DFT results

Q: What does HSE06-D3(BJ)//r2SCAN+rVV10 give for the reaction ZnH* + F* + H2(g) → ZnH2* + HF(g) at a top Zn atom (originally bonded to 4 F and 1 O) on fluorinated wurtzite ZnO(10-10), with 11.9 F per nm² (1.34 nm² cell) (remark: not checked against measurements; a state may be metastable; the surface is metastable, as it has a lower form)?
A: The ΔE_rxn for the ligand-uptake step is 0.53 eV.

Q: What does ωB97M-V//r2SCAN+rVV10 give for the reaction Cr* + Hacac(g) → Cr(acac)* + H* (on O) at a top Cr atom (originally bonded to 5 O) on Cr2O3 (01-12) surface, no adsorbates (lateral cell area of 1.32 nm²) (remark: not checked against measurements)?
A: The ΔE_rxn for the ligand-uptake step is -2.88 eV.

Task: estimate the RPBE//r2SCAN+rVV10 result for the reaction ZrBr* + F* + SiBr4(g) → ZrBr2* + SiFBr3(g) at a top Zr atom (originally bonded to already come out onto the surface, 6.4 Å from its site, and has 6 F) on F-terminated m-ZrO2(-111) (18.0 F nm⁻²) (rebuilt surface structure, A_cell = 1.33 nm²) (remark: not checked against measurements; a state may be metastable; the surface has many rebuilt forms, and lower ones may exist; the surface is metastable, as it has a lower form).
Answer: ΔE_rxn for the ligand-uptake step -0.08 eV

Q: What does RPBE//r2SCAN+rVV10 give for the reaction Hf* + F* + Hhfac(g) → Hf(hfac)* + HF(g) at a top Hf atom (originally bonded to 6 F) on HfF4(100) (lateral cell area of 1.52 nm²) (remark: not checked against measurements)?
A: The ΔE_rxn for the ligand-uptake step is 0.56 eV.

Q: What does ωB97M-V//r2SCAN+rVV10 give for the reaction Ni(CH3)* + F* + CH4(g) → Ni(CH3)2* + HF(g) at a top Ni atom (originally bonded to 5 F) on NiF2(110) (lateral cell area of 1.20 nm²) (remark: not checked against measurements; includes a rearrangement of the surface)?
A: The ΔE_rxn for the ligand-uptake step is 3.22 eV.

Task: estimate the ωB97M-V//r2SCAN+rVV10 result for the reaction HfBr* + F* + SiBr4(g) → HfBr2* + SiFBr3(g) at a top Hf atom (originally bonded to 6 F) on HfF4(100) (1.52 nm² cell) (remark: not checked against measurements; a state may be metastable).
Answer: ΔE_rxn for the ligand-uptake step -0.20 eV

Task: estimate the rev-vdW-DF2//r2SCAN+rVV10 result for the reaction Al(hfac)* + F* + Hhfac(g) → Al(hfac)2* + HF(g) at a top Al atom (originally bonded to 4 F and 2 O) on amorphous AlOF (in a rebuilt form of the surface, 1.39 nm² cell) (remark: not checked against measurements; a state may be metastable; one site of one small amorphous model).
Answer: ΔE_rxn for the ligand-uptake step 0.76 eV

Q: What does rev-vdW-DF2//r2SCAN+rVV10 give for the reaction Zr(acac)3* + F* + Sn(acac)2(g) → Zr(acac)4* + SnF(acac)(g) at a top Zr atom (originally bonded to 6 F) on β-ZrF4(-111) (1.80 nm² cell) (remark: not checked against measurements; a state may be metastable)?
A: The ΔE_rxn for the ligand-uptake step is 0.37 eV.

Task: estimate the RPBE//r2SCAN+rVV10 result for the reaction Al(CH3)2* + F* + CH4(g) → Al(CH3)3* + HF(g) at the added Al atom (originally bonded to 5 F) on α-AlF3(01-12) with one extra AlF3 formula unit (lateral cell area of 1.92 nm²) (remark: not checked against measurements; a state may be metastable).
Answer: ΔE_rxn for the ligand-uptake step 2.84 eV

Q: What does ωB97M-V//r2SCAN+rVV10 give for the reaction Ni* + CH3CN(g) → Ni(CH3CN)* at a top Ni atom (originally bonded to 5 Cl) on NiCl2(10-14) (lateral cell area of 1.44 nm²) (remark: not checked against measurements)?
A: The ΔE_rxn for the ligand-uptake step is -0.83 eV.

Task: estimate the rev-vdW-DF2//r2SCAN+rVV10 result for the reaction In(OCH3)* + F* + CH3OH(g) → In(OCH3)2* + HF(g) at a top In atom (originally bonded to 6 F) on InF3(01-12) (lateral cell area of 1.17 nm²) (remark: not checked against measurements).
Answer: ΔE_rxn for the ligand-uptake step 0.16 eV

Task: estimate the HSE06-D3(BJ)//r2SCAN+rVV10 result for the reaction Cu(CH3CN)* + CH3CN(g) → Cu(CH3CN)2* at a top Cu atom (originally bonded to 4 Cl) on CuCl2(001) (lateral cell area of 1.67 nm²) (remark: not checked against measurements; a lower magnetic state may exist; a state may be metastable; another spin state is close in energy; includes a change of distant moments; its electronic state is in doubt).
Answer: ΔE_rxn for the ligand-uptake step -0.81 eV